First-principles data

| crystal | method | remark | result |
|---|---|---|---|
| interface of In<sub>0.3125</sub>Al<sub>0.25</sub>Ga<sub>0.4375</sub>As with In<sub>0.375</sub>Al<sub>0.5625</sub>Ga<sub>0.0625</sub>As<sub>0.75</sub>P<sub>0.25</sub>, pseudomorphic on InP(001) | HSE06 + spin-orbit coupling | - | CBO (second layer relative to the first layer) 0.387 eV; VBO (first layer relative to the second layer) 0.252 eV; calculated energy gap of the first layer 1.01 eV; calculated energy gap of the second layer 1.65 eV |
| Cmcm AgCuS(100) on P3121 Se(10-10) | r2SCAN+rVV10 | - | work of interfacial separation 0.301 J/m2; smallest cross-interface atomic separation 2.35 Å; potential step due to the interface dipole 0.596 eV |
| Te<sub>2</sub>O<sub>5</sub>(100) deposited on Mg<sub>3</sub>Sb<sub>2</sub>(0001), fit 2 | r2SCAN+rVV10 with HSE06 band edges | - | VBO (film relative to the substrate) -3.16 eV; CBO (film relative to the substrate) -0.344 eV |
| CaSc/a-Al<sub>2</sub>O<sub>3</sub> | r2SCAN | a learned potential made the glass; this method failed a lab check: effective work function on HfO₂ | effective workfunction Φ<sub>eff</sub> 3.23 eV |